W (110), bare, reaction Si(OH)(OtBu)3 → Si(OtBu)3* + OH* (Si(OH)(OtBu)3 = tris(tert-butoxy)(hydroxy)silane) at a full inhibitor layer of aniline (bound by aniline → C6H6N* + ½ H2; 2.7 per nm²), 1.48 nm² cell, gas at 10 Pa | transition-state theory on optB88-vdW//r²SCAN+rVV10 (remark: not checked against measurements; from a constrained structure, not a true saddle; the product can fall back, so it assumes a further step that takes 1 s; with estimated vibrations) | log10 of the net turnover frequency in s⁻¹ at 150 °C, neglecting competing reactions: -8.5 | log10 of the net turnover frequency in s⁻¹ at 250 °C, neglecting competing reactions: -8.6 | log10 of the net turnover frequency in s⁻¹ at 350 °C, neglecting competing reactions: -9.9
OH-terminated amorphous HfO2 (6.7 OH nm⁻²), reaction O-H* + HfCp(OMe)3 → O-Hf(C5H5)(OMe)2* + MeOH (HfCp(OMe)3 = (cyclopentadienyl)trimethoxohafnium) at a full inhibitor layer of aniline (bound by aniline + OH* → C6H6N* + H2O; 4.2 per nm²), less one molecule per cell,, 1.19 nm² cell, gas at 10 Pa | transition-state theory on rev-vdW-DF2//r²SCAN+rVV10 (remark: not checked against measurements; from a constrained structure, not a true saddle; one patch of a glass that a learned potential made; the top may be a constrained point on the way into the layer; with estimated vibrations) | log10 of the net turnover frequency in s⁻¹ at 150 °C, neglecting competing reactions: -4.8 | log10 of the net turnover frequency in s⁻¹ at 250 °C, neglecting competing reactions: -5.8 | log10 of the net turnover frequency in s⁻¹ at 350 °C, neglecting competing reactions: -6.4
bare cubic TaN(100), distorted, reaction [C2H5O]* + Hf(NMe2)4 → NMe2* + [C2H5O]Hf(NMe2)3 (Hf(NMe2)4 = tetrakis(dimethylamido)hafnium) at a full inhibitor layer of ethanol (bound by EtOH → C2H5O* + ½ H2; 7.8 per nm²), 1.54 nm² cell, gas at 10 Pa | transition-state theory on r²SCAN+rVV10 (remark: not checked against measurements; a structure isn't fully relaxed; a surface atom is drawn up, over an unknown barrier; from a constrained structure, not a true saddle; its electronic state is in doubt; the final products' energy is unknown; the ideal slab's distortion is peculiar to this cell; with estimated vibrations) | log10 of the net turnover frequency in s⁻¹ at 150 °C, neglecting competing reactions: -49.7 | log10 of the net turnover frequency in s⁻¹ at 250 °C, neglecting competing reactions: -41.9 | log10 of the net turnover frequency in s⁻¹ at 350 °C, neglecting competing reactions: -36.5
Co (0001), bare, reaction CoCp(CO)2 → C7H4CoO2* + H* (by C-H scission; CoCp(CO)2 = dicarbonyl(cyclopentadienyl)cobalt), 0.84 nm² cell, gas at 10 Pa | transition-state theory on rev-vdW-DF2//r²SCAN+rVV10 (remark: this method missed its lab check on sticking probabilities; other bonds change too; with estimated vibrations) | log10 of the reverse rate constant in s⁻¹ at 250 °C: 10.0
0.50 ML O/Mo(110) in the (2×1) phase (3-fold hollow sites), HfCl4 adsorbed on a full inhibitor layer of aniline (bound by aniline → C6H6N* + ½ H2; 3.9 per nm²), less one molecule per cell,, 1.82 nm² cell, gas at 10 Pa | transition-state theory on rev-vdW-DF2//r²SCAN+rVV10 (remark: not checked against measurements; it binds more strongly between the inhibitors; rates may be too high at low temperature; with estimated vibrations) | log10 θ_mol,eq (fractional, non-reactive) at 250 °C: -8.3
bare Cu(111), reaction [C4H9S]* + Ru(C6H6)(chd) → [C4H9S]Ru(C6H6)* + chd (Ru(C6H6)(chd) = (benzene)(1,3-cyclohexadiene)ruthenium) at a full inhibitor layer of butanethiol (bound by BuSH → C4H9S* + ½ H2; 6.1 per nm²), less one molecule per cell,, 1.48 nm² cell, gas at 10 Pa | transition-state theory on r²SCAN+rVV10 (remark: not checked against measurements; from a constrained structure, not a true saddle; its electronic state is in doubt; with estimated vibrations) | log10 of the pre-exponential factor for the reaction from the adsorbed state in s⁻¹ at 250 °C: 13.5 | common logarithm of the forward reaction rate coefficient (per second, from the adsorbed state) at 250 °C: -26.6
TiN(111) covered by a full O layer sitting where the next N layer would be, one-third H-terminated, with the O-WF5* formed by O-H* + WF6 → O-WF5* + HF, H2 adsorbed, 0.93 nm² cell | RPBE//r²SCAN+rVV10 (remark: not checked against measurements) | molecular adsorption energy, E(surface + molecule) − E(surface) − E(molecule): 0.00 eV
amorphous SiO2 with 4.1 OH per nm², reaction O-H* + NiCp2 → O-Ni(C5H5)* + CpH (NiCp2 = bis(cyclopentadienyl)nickel) at a full inhibitor layer of (dimethylamino)trimethylsilane (bound by SiMe3(NMe2) + H* → SiC3H9* + C2H7N; 2.8 per nm²), 1.45 nm² cell, gas at 10 Pa | transition-state theory on r²SCAN+rVV10 (remark: not checked against measurements; one patch of a glass that a learned potential made; the slab has a lower form; with estimated vibrations) | log10 of the net turnover frequency in s⁻¹ at 150 °C, neglecting competing reactions: -25.8 | log10 of the net turnover frequency in s⁻¹ at 250 °C, neglecting competing reactions: -20.9 | log10 of the net turnover frequency in s⁻¹ at 350 °C, neglecting competing reactions: -17.5
OH-terminated amorphous Al2O3 (7.2 OH nm⁻²), reaction MoCl5 → MoCl4* + Cl* at a full inhibitor layer of FC6H4NH2 (bound by FC6H4NH2 + OH* → C6H5NF* + H2O; 3.6 per nm²), less one molecule per cell,, 1.11 nm² cell, gas at 10 Pa | transition-state theory on optB88-vdW//r²SCAN+rVV10 (remark: not checked against measurements; an unconfirmed saddle; in the adsorbed product the ligand only bridges to the surface; one patch of a glass that a learned potential made; the product can fall back, so it assumes a further step that takes 1 s; the slab has a lower form; with estimated vibrations) | log10 of the net turnover frequency in s⁻¹ at 250 °C, neglecting competing reactions: -2.0 | log10 of the net turnover frequency in s⁻¹ at 400 °C, neglecting competing reactions: -4.7 | log10 of the net turnover frequency in s⁻¹ at 550 °C, neglecting competing reactions: -6.3
Ru (0001), bare, reaction MoOCl4 → MoCl4* + O*, 1.01 nm² cell, gas at 10 Pa | transition-state theory on optB88-vdW//r²SCAN+rVV10 (remark: r2SCAN+rVV10 missed its lab check on sticking probabilities; a higher saddle may lie on the way; a lower path may exist; a lower, reacted state exists; with estimated vibrations) | log10 of the net turnover frequency in s⁻¹ at 150 °C, neglecting competing reactions: 4.2 | log10 of the net turnover frequency in s⁻¹ at 250 °C, neglecting competing reactions: 4.2 | log10 of the net turnover frequency in s⁻¹ at 350 °C, neglecting competing reactions: 4.1 | log10 of the net turnover frequency in s⁻¹ at 450 °C, neglecting competing reactions: 4.1
Cu2O(100) with 5.6 bridging OH per nm² (a model of copper's native oxide), carrying the product of MoCp2H2 → MoH(C5H5)2* + H*, H2 adsorbed, 1.43 nm² cell | transition-state theory on r²SCAN+rVV10 (remark: not checked against measurements) | activation energy for molecular desorption from the Arrhenius equation at 250 °C: 0.00 eV | log10 of the frequency factor for molecular desorption in s⁻¹ at 250 °C: 12.4 | log10 of the rate constant for non-dissociative desorption in s⁻¹ at 150 °C: 12.3 | log10 of the rate constant for non-dissociative desorption in s⁻¹ at 250 °C: 12.3 | log10 of the rate constant for non-dissociative desorption in s⁻¹ at 350 °C: 12.3 | log10 of the rate constant for non-dissociative desorption in s⁻¹ at 450 °C: 12.3
NiSi(010) (bare, space group Pnma, shortest axis b), reaction Hf(NEtMe)4 → Hf(NEtMe)3* + NEtMe* (with further changes of bonds; Hf(NEtMe)4 = tetrakis(ethylmethylamido)hafnium), 2.26 nm² cell | RPBE//r²SCAN+rVV10 (remark: not checked against measurements; other bonds change too; the slab has a lower form) | reaction energy with the products still adsorbed and the surface annealed, referenced to the separated reactants: 1.60 eV
Ta (110), bare, reaction Ru(tmm)(CO)3 → C7H5O3Ru* + H* (by C-H scission; Ru(tmm)(CO)3 = tricarbonyl(trimethylenemethane)ruthenium), 1.23 nm² cell, gas at 10 Pa | transition-state theory on r²SCAN+rVV10 (remark: this method missed its lab check on sticking probabilities) | log10 of the reverse rate constant in s⁻¹ at 250 °C: 1.8 | log10 of the reaction probability per impingement at T = 250 °C: 0.0
hydroxylated wurtzite ZnO(0001), with 5.6 bridging OH per nm², bis(ethylcyclopentadienyl)ruthenium adsorbed, 1.08 nm² cell, gas at 10 Pa | transition-state theory on optB88-vdW//r²SCAN+rVV10 (remark: not checked against measurements; the polar slab has an unscreened field) | log10 θ_mol,eq (fractional, non-reactive) at 250 °C: -3.0
wurtzite CoO(0001) with 5.7 bridging OH per nm² (a model of cobalt's native oxide), reaction O-H* + Hf(NMe2)4 → O-Hf(NMe2)3* + HNMe2 (Hf(NMe2)4 = tetrakis(dimethylamido)hafnium) at a full inhibitor layer of butylphosphonic acid (bound by BuPO3H2 → PC4H10O3* + H*; 2.8 per nm²), less one molecule per cell,, 1.40 nm² cell | HSE06-D3(BJ)//r²SCAN+rVV10 (remark: not checked against measurements; from a constrained structure, not a true saddle; the true top may be higher) | ΔE‡ relative to the separated reactants: -0.89 eV
a-WO3 with 4.1 OH/nm² (W native oxide model), reaction O-H* + Mo(NMe2)4 → O-Mo(NMe2)3* + HNMe2 (Mo(NMe2)4 = tetrakis(dimethylamido)molybdenum), 1.46 nm² cell, gas at 10 Pa | transition-state theory on r²SCAN+rVV10 (remark: this method missed its lab check on sticking probabilities; a lower path may exist; one patch of a glass that a learned potential made) | log10 of the net turnover frequency in s⁻¹ at 150 °C, neglecting competing reactions: 4.2 | log10 of the net turnover frequency in s⁻¹ at 250 °C, neglecting competing reactions: 4.1 | log10 of the net turnover frequency in s⁻¹ at 350 °C, neglecting competing reactions: 4.1 | log10 of the net turnover frequency in s⁻¹ at 450 °C, neglecting competing reactions: 4.1
clean WC(0001) (W-terminated), reaction MoCl5 → MoCl4* + Cl* at a full inhibitor layer of (dimethylamino)trimethylsilane (bound by SiMe3(NMe2) → SiC4H12N* + CH3*; 1.1 per nm²), 0.88 nm² cell, gas at 10 Pa | transition-state theory on rev-vdW-DF2//r²SCAN+rVV10 (remark: not checked against measurements; an upper limit; other bonds change too; with estimated vibrations) | log10 of the net turnover frequency in s⁻¹ at 250 °C, neglecting competing reactions: 4.1 | log10 of the net turnover frequency in s⁻¹ at 400 °C, neglecting competing reactions: 4.1 | log10 of the net turnover frequency in s⁻¹ at 550 °C, neglecting competing reactions: 4.0
Ir (111), bare, reaction MoCl5 → MoCl4* + Cl* at a full inhibitor layer of (dimethylamino)trimethylsilane (bound by SiMe3(NMe2) → SiC5H14N* + ½ H2; 1.9 per nm²), 1.59 nm² cell | r²SCAN+rVV10 (remark: the inhibitors move aside, over an unknown barrier) | transition-state Mo–Cl distance (reacting atoms): 3.68 Å | transition-state Mo–Ir distance (reacting atoms): 2.85 Å | transition-state Cl–Ir distance (reacting atoms): 2.37 Å
amorphous MoO3 with 4.1 OH per nm² (a model of molybdenum's native oxide), tricarbonyl(trimethylenemethane)ruthenium adsorbed on a full inhibitor layer of aniline (bound by aniline + OH* → C6H6N* + H2O; 2.7 per nm²), 1.46 nm² cell, gas at 10 Pa | transition-state theory on rev-vdW-DF2//r²SCAN+rVV10 (remark: not checked against measurements; one patch of a glass that a learned potential made; with estimated vibrations) | log10 θ_mol,eq (fractional, non-reactive) at 250 °C: -7.8
Si0.5Ge0.5(100) whose mixed Si-Ge dimers bear OH on Si and H on Ge, on alternating sides of the row, reaction Ge-H* + MoO2Cl2 → Ge-MoO2Cl* + HCl, 1.22 nm² cell | rev-vdW-DF2//r²SCAN+rVV10 (remark: r2SCAN+rVV10 missed its lab check on barriers; a lower path may exist; a lower, reacted state exists; one random arrangement of the alloy) | activation energy from the adsorbed state: 1.06 eV
Ru(0001), with a full layer of H in fcc hollows versus amorphous SiO2 with 4.1 OH per nm², initial uptake of tricarbonyl(trimethylenemethane)ruthenium with no inhibitor, precursor at 10 Pa | transition-state theory on optB88-vdW//r²SCAN+rVV10 (no better than guessing on published processes) (remark: r2SCAN+rVV10 missed its lab check on sticking probabilities; first steps on ideal surfaces, not a film's selectivity; one patch of a glass that a learned potential made; the reference surface relaxed to a lower form; the slab has a lower form; this approach missed its lab check on selectivity) | log10 of the H/Ru-to-SiO2 uptake rate ratio at 150 °C: -11.3
GaN(0001) surface terminated by OH on three quarters of the top Ga and by H2O on the remaining quarter, reaction O-H* + Hf(NMe2)4 → O-Hf(NMe2)3* + HNMe2 (with further changes of bonds; Hf(NMe2)4 = tetrakis(dimethylamido)hafnium), 1.05 nm² cell | r²SCAN+rVV10 (remark: the polar slab has an unscreened field; the slab has a lower form) | dTS(H–N) of the bond formed in the reaction: 1.39 Å | dTS(Hf–O) of the bond formed in the reaction: 2.32 Å | O–H separation at the saddle point for the bond that breaks: 1.17 Å | Hf–N separation at the saddle point for the bond that breaks: 2.16 Å | minimum possible magnitude of the transition state's imaginary frequency: 986 cm^-1 | ZPE correction to the transition-state energy, relative to the separated reactants: 0.03 eV
NiAl (110), bare, reaction Ru(dmbd)(CO)3 → Ru(dmbd)(CO)2* + CO* (Ru(dmbd)(CO)3 = tricarbonyl(2,3-dimethylbutadiene)ruthenium), 0.92 nm² cell | optB88-vdW//r²SCAN+rVV10 (remark: r2SCAN+rVV10 missed its lab check on barriers; a higher saddle may lie on the way; the adsorbed molecule has a nearly broken bond) | activation energy from the adsorbed state: 0.01 eV
OH- and H-passivated Si(100)-(2×1) with one of each on every dimer and the OH groups lined up on a single side of the row, HfCl4 adsorbed on a full inhibitor layer of (dimethylamino)trimethylsilane (bound by SiMe3(NMe2) + H* → SiC3H9* + C2H7N; 3.4 per nm²), less one molecule per cell,, 1.18 nm² cell | transition-state theory on ωB97M-V//r²SCAN+rVV10 (remark: not checked against measurements; with estimated vibrations) | activation energy for molecular desorption from the Arrhenius equation at 250 °C: 1.20 eV | log10 of the rate constant for non-dissociative desorption in s⁻¹ at 150 °C: 3.9 | log10 of the rate constant for non-dissociative desorption in s⁻¹ at 250 °C: 6.6 | log10 of the rate constant for non-dissociative desorption in s⁻¹ at 350 °C: 8.5
a-Si3N4 surface bearing 4.3 NH2 groups and 4.3 NH groups per nm², reaction N-H* + HfCp(NMe2)3 → N-Hf(C5H5)(NMe2)2* + HNMe2 (HfCp(NMe2)3 = (cyclopentadienyl)tris(dimethylamido)hafnium) at a full inhibitor layer of octylphosphonic acid (bound by OctPO3H2 + NH2* → PC8H18O3* + NH3; 4.3 per nm²), less one molecule per cell,, 1.16 nm² cell, gas at 10 Pa | transition-state theory on r²SCAN+rVV10 (remark: not checked against measurements; from a constrained structure, not a true saddle; its edge-sharing tetrahedra may be unusually reactive; one patch of a glass that a learned potential made; the final products' energy is unknown; the reference layer relaxed to a lower form; the slab has a lower form; with estimated vibrations) | log10 of the net turnover frequency in s⁻¹ at 150 °C, neglecting competing reactions: -71.9 | log10 of the net turnover frequency in s⁻¹ at 250 °C, neglecting competing reactions: -59.0 | log10 of the net turnover frequency in s⁻¹ at 350 °C, neglecting competing reactions: -50.2